crystal	case	theory	remark	electron work function [eV]
HfSeTe	2D sheet	r2SCAN meta-GGA	-	4.76
TaRhSe$_4$	2D sheet	DFT (PBEsol)	-	4.98
ReSTe	sheet	DFT (PBE)	doubtful	3.82
TaPbSe$_2$S$_2$	2D sheet	PW91	doubtful	5.45
WMoReS$_6$	2D sheet	DFT (PBEsol)	-	4.19
HfTaS2Te2	sheet	PBEsol+SOC	-	4.70
NbS$_2$	2D sheet	DFT (PBE)	-	5.34
Ga$_2$PbGeI$_2$	2D sheet	DFT (PBEsol)	doubtful	4.80
NbW$_3$S$_8$	2D sheet, uniaxially strained by +2.4% along a shortest lattice vector	DFT (PBE)	-	5.77
Y$_2$CNIBr	2D sheet	DFT-LDA	doubtful	4.86
RuPd$_4$AlI$_2$	2D sheet, biaxially strained in plane by +1%	DFT (PBEsol)	-	4.79
WSnSe4	sheet	DFT (PBE)	-	5.09
Hf4S3Te3Se2	sheet	DFT (PBEsol)	-	5.03
HfTiSe$_4$	2D sheet	DFT-LDA	doubtful	5.52
Hf$_2$Te$_3$S$_3$	2D sheet, biaxially strained in plane by +1%	DFT (PBE)	-	4.83
RhO$_2$	2D sheet, in the PtO$_2$ lattice	DFT (PBEsol)	-	6.89
SnGeBi$_4$Se$_8$	2D sheet, biaxially strained in plane by +2.4%	rVV10	doubtful: the k-mesh, or the interpolation on it, may be too coarse	5.76
MoReS$_4$	2D sheet, biaxially strained in plane by +1%	DFT (PBE)	-	4.43
GeSb$_2$S$_4$	2D sheet, in the GeSb$_2$Se$_4$ lattice	rev-vdW-DF2	doubtful	6.37
Si	2D sheet	SCAN	doubtful	4.67
C	2D sheet, biaxially strained in plane by -1%	TPSS	-	4.05
CrTaTe4	sheet	DFT (PBEsol)	-	4.64
MnPTe$_3$	2D sheet	r2SCAN meta-GGA	-	4.24
MoS2	sheet, -2% biaxial strain in its plane	DFT (PBE)	-	5.65
VSe$_2$	2D sheet, in the TaSe$_2$ lattice	DFT (PBE)	-	5.24
Ti$_3$SeS$_5$	2D sheet	DFT (PBEsol)	-	5.59
NiSBr	2D sheet, uniaxially strained by +6% along a shortest lattice vector, transverse dimensions unchanged	DFT-LDA	-	5.59
Nb2SnMoS8	sheet, +1.6% uniaxial strain along a shortest lattice vector	DFT (PBE)	-	5.94
MoReTe$_4$	2D sheet	DFT (PBEsol)	-	4.48
MoReS$_2$Se$_2$	2D sheet	rSCAN	doubtful	4.89
NbSe2	sheet, +1.5% biaxial strain in its plane	DFT-LDA	-	5.82
ZrSiTe	2D sheet	HSE06 hybrid DFT	-	4.75